When the reaction Ru(cymene)(chd)* + O* → Ru(cyclo[C(C(CH3)2)CHCHC(CH3)CHCH])(chd)* + OH* on Ru(0001) (chd: 1,3-cyclohexadiene, cymene: p-cymene) is calculated with rev-vdW-DF2 (remark: this method puts whole depositions too far uphill; a bond is so stretched that an adsorbate may be little more than its pieces), the reaction energy (each species adsorbed separately) is -1.56 eV.
We ran r²SCAN+rVV10 on the reaction Hf(hfac)3* + F* + Hhfac(g) → Hf(hfac)4* + HF(g) at a top Hf atom (originally bonded to 6 F) on amorphous HfF4 (1.39 nm² cell) (remark: not checked against measurements; a state may be metastable; crowded by its periodic images; includes a rearrangement of the surface; one site of one small amorphous model) and found that its reaction energy of the ligand's uptake is 0.37 eV.
When an I atom (bonded to Si of the surface) of reacted SiH2I2 (split into H2ISi (on Si) and I (on Si)) on clean (100) surface of silicon with p(2×2) ordering of buckled dimers (coverage 0.85 per nm²) is calculated with r²SCAN ΔSCF on r²SCAN+rVV10 geometries (remark: its lab check passed, but had no case like this; other products may be lower), the core-level I 3d5/2 binding energy (from the vacuum level of the adsorbate-free surface, calibrated to one measured line) is 624.70 eV.
We ran r²SCAN with HSE06 band edges on Sc substituting for Si in sinoite (Si2ON2) (remark: less sure for a partly filled d or f shell; an unsure finite-size correction; the host's gap may be too narrow; this method missed its lab check) and found that its transition level above valence band (-1/-3) is 6.24 eV and its transition level below conduction band (-1/-3) is 0.38 eV.
When t-phase ZrO2 (P42/nmc) with 6.25 cation % La filled layer by layer into adjacent cation planes stacked along [010] of the polar phase and compensating vacancies at 1.56% of the O positions (stress-free, Zr30La2O63 cell) is calculated with LDA (remark: not checked against measurements), the shortest edge of the pseudocubic cell is 5.075 Å, the middle edge of the pseudocubic cell is 5.096 Å and the longest edge of the pseudocubic cell is 5.100 Å.
When the reaction Si-N + H2 → Si-H + H-N of one molecule with one Si-N bond in a-Si3N4 (mean over 3 typical bonds) is calculated with r²SCAN on r²SCAN+rVV10 geometries (remark: the same calculation in r2SCAN+rVV10 missed its lab check on reaction energies; a learned potential made the glass; many such bonds gave no path; at some sites the attacked bond doesn't fully break), the reaction energy (from the free gas and the empty glass, negative if favourable) is 1.37 eV.
When gaseous SiF(OEt) (name: ethoxofluorosilicon) is calculated with ωB97M-V//ωB97X-D3(BJ) (remark: not checked against measurements), the vertical ionization energy is 10.07 eV and the adiabatic ionization energy is 9.39 eV.
We ran PBEsol on H at the Σ9 (114)[1-10] symmetric tilt grain boundary in fcc Rh (one solute atom per 1.23 nm²) (remark: only its sign in r2SCAN was checked against measurements; the fracture surfaces are metastable) and found that its Rice-Wang change in the work of separation per solute atom (negative if embrittling) (solute left where the cleavage finds it) is -0.64 eV.
When tetragonal (P4mm) PbTiO3(001) sandwiched between SrO-terminated SrRuO3(001) electrodes under short-circuit conditions (17 cation planes thick, ending in TiO2, cubic perovskite SrRuO3 strained to fit the film, abrupt single-domain model, with Sn in place of all the outermost cations at its top interface, polarized away from the top interface) is calculated with r²SCAN+rVV10 (remark: not checked against measurements; carriers spilled into the film in r2SCAN+rVV10, so barriers and fields reflect a pinned band edge, not the interface), the out-of-plane zero-field polarization of the structure in the film's middle is 56.9 μC/cm².
We ran HISS on missing O atom with F added, near the boundary of amorphous Al2O3 on amorphous In3GaZn2O8 (0.6 Å into the amorphous In3GaZn2O8 from interface 2) (remark: one site in one model; a lower structure may be missing; not checked against measurements) and found that its passivation reaction energy (negative if exothermic) exchanging atoms with F2 molecules (Fermi level at mid-gap of amorphous In3GaZn2O8) is -4.20 eV and its passivation reaction energy (negative if exothermic) from HF, releasing 1/2 H2 (Fermi level at mid-gap of amorphous In3GaZn2O8) is -1.16 eV.
When interstitial Fe in alpha-quartz SiO2 (P3221) (net spin 3 μB at charge -1 and 2 μB at charge -2, in a metastable form at charge -1) is calculated with DD-r²SCAN (remark: such values missed their lab check), the relaxation energy (charge -1, from the geometry of charge -2) is 1.38 eV, the Huang Rhys factor (charge -1, from the geometry of charge -2) is 53, the effective phonon energy (charge -1, along the -1/-2 configuration coordinate) is 21 meV, the relaxation energy (charge -2, from the geometry of charge -1) is 1.47 eV, the Huang Rhys factor (charge -2, from the geometry of charge -1) is 63 and the effective phonon energy (charge -2, along the -1/-2 configuration coordinate) is 19 meV.
We ran r²SCAN on Ca on Ga's site next to Li on Ga's site in wurtzite GaN (P63mc) (charge -2, Cs symmetry, local vibrational mode: the 3rd highest of 5 found about its light atoms, in a phonon gap) (remark: its lab check passed, but had no case like this; the defect has a further local mode, which wasn't calculated; further local modes may be missing) and found that its harmonic wavenumber is 417 cm-1 and its harmonic wavenumber (⁶Li in place of ⁷Li at the defect's Li) is 424 cm-1.
We ran rev-vdW-DF2 on the C49-TiSi2(021) slab (bulk axes a < c < b) with a layer of Br adatoms on its Si-terminated surface (1.36 nm² cell) (remark: not checked against measurements; the surface itself rearranges) and found that its mean formation energy per adsorbate (8.8 per nm², against Br2(g)) is -1.64 eV and its mean formation energy per adsorbate (9.6 per nm², against Br2(g)) is -1.56 eV.
When an O atom (neighbours Ga at 1.93 Å (which has 5 O), In at 2.11 Å (6 O), In at 2.18 Å (5 O); 1.87 Å from the defect) at an O vacancy (charge +2; the missing O was bonded to 3 In and 1 Ga; nearest metals Ga at 2.1 Å, In at 2.2 Å, In at 2.6 Å, In at 2.6 Å and Ga at 3.3 Å) in amorphous In-Ga oxide (In:Ga = 2:1) is calculated with LAK ΔSCF on r²SCAN geometries (remark: not checked against measurements; a learned potential made the glass; without the cell's charged background, about 0.2 eV higher per unit of positive charge), the core-level O 1s binding-energy shift (relative to its element's mean in the defect-free film) is 0.47 eV.
When Mo-site Ge in free-standing 2H-MoSe2 single layer is calculated with HSE06 (remark: such values missed their lab check), the transition level above valence band (-1/-2) is 1.85 eV, the transition level below conduction band (-1/-2) is 0.12 eV and the transition level relative to the vacuum level (-1/-2) is -3.87 eV.
We ran HSE06 on Fe substituting for Hf in baddeleyite-type HfO2 (charge -2, spin 2, about C1 symmetry) and found that its net spin on all the Fe atoms is 3.74 electrons, its net spin on all the Hf atoms is 0.02 electrons and its net spin on all the O atoms is 0.24 electrons.
We ran HSE06 on r²SCAN geometries on a Ga atom (bonded to 4 O; 3.50 Å from the defect) at interstitial H (charge -1; as a hydroxyl; nearest metals In at 2.5 Å, In at 2.5 Å, In at 2.8 Å, Zn at 2.8 Å and In at 3.0 Å) in a-InGaZnO4 model prepared by cooling at 270 K/ps (remark: such values missed their lab check; a learned potential made the glass; metals trap two of the electrons, and in HSE06 such forms are almost never as stable as charge +1) and found that its quadrupole coupling C_Q of ⁷¹Ga is 28.8 MHz.
When an adlayer of HCOO on Mo(110) (1.12 nm² cell) is calculated with rev-vdW-DF2 (remark: lies above a mixture of thinner and denser layers in rev-vdW-DF2), the mean formation energy per adsorbate (5.3 per nm², against H2O(g), CH4(g) and H2(g)) is -0.03 eV and the mean formation energy per adsorbate (8.9 per nm², against H2O(g), CH4(g) and H2(g)) is 0.53 eV.
We ran PBEsol + harmonic transition-state theory on rescaled r²SCAN geometries and vibrations on interstitial O diffusion in cubic Mo3Al (Pm-3n) (under 1 bar each of H2O and H2, as if the solution stayed dilute and no compound formed) (remark: not checked against measurements) and found that its log10 of the permeability in atoms/(m s) (100 °C) is -16.7, its log10 of the permeability in atoms/(m s) (400 °C) is 0.0 and its log10 of the permeability in atoms/(m s) (800 °C) is 7.9.
We ran ωB97M-V with measured sublimation enthalpies and rev-vdW-DF2's formation energy of the solid on the reaction Al(CH3CH(CH2)CH3)3(g) + Ti(N(CH3)2)3Cp(g) → TiAl(s) + 5 CH3C(CH2)CH3(g) + 3 HCN(g) + 7/2 H2(g) (remark: this method missed its lab check) and found that its reaction enthalpy at 298 K is 6.19 eV.
When H in an interstitial position in cubic Al3Sc (Pm-3m) (another low site, H next to 3 Al and 1 Sc, 1.72 Å from the nearest ideal Al site) is calculated with PBEsol on rescaled r²SCAN geometries (remark: not checked against measurements), the relative energy (above r2SCAN's most stable site, which has H next to 2 Al and 2 Sc; without zero-point energy) is 0.06 eV.
When an O atom (bonded to 3 Ga at 1.86 to 1.99 Å) in amorphous Ga2O3 (defect-free, quenched sample 4) is calculated with r²SCAN with semicore states (remark: such values missed their lab check; a learned potential made the glass), the quadrupole coupling C_Q of ¹⁷O is 5.46 MHz.
When gaseous Te(SiMe3)2 (name: bis(trimethylsilyl)tellurium) is calculated with binary-encounter-Bethe (BEB) theory on Hartree-Fock orbitals with an ωB97M-V threshold (remark: not checked against measurements), the electron-impact ionization rate coefficient (Maxwellian electrons, kT = 2 eV) is 1.5e-15 m³/s, the electron-impact ionization rate coefficient (Maxwellian electrons, kT = 3 eV) is 9e-15 m³/s, the electron-impact ionization rate coefficient (Maxwellian electrons, kT = 5 eV) is 4.9e-14 m³/s and the electron-impact ionization rate coefficient (Maxwellian electrons, kT = 10 eV) is 2.3e-13 m³/s.
When the etch step (*Ge)2(*GeH)GeH + HF(g) → (*Ge)2(*GeH)GeF + H2(g) (HF replacing H) on Ge(100)-(2×1):H with one H per dimer atom (1.28 nm² cell) is calculated with transition-state theory on HSE06-D3(BJ)//r²SCAN+rVV10 with a ωB97M-V cluster correction (remark: r2SCAN+rVV10 missed its lab check on barriers), the log10 of the rate of crossing the barrier in s⁻¹ (from the gas at 1 Torr, per free site, 25 °C) is -19.8, the log10 of the rate of crossing the barrier in s⁻¹ (from the gas at 1 Torr, per free site, 250 °C) is -9.7, the log10 of the rate of crossing the barrier in s⁻¹ (from the gas at 1 Torr, per free site, 600 °C) is -4.2, the log10 of the rate constant of crossing the barrier in s⁻¹ (from the adsorbed state, 25 °C) is -13.5 and the log10 of the rate constant of crossing the barrier in s⁻¹ (from the adsorbed state, 250 °C) is -2.4.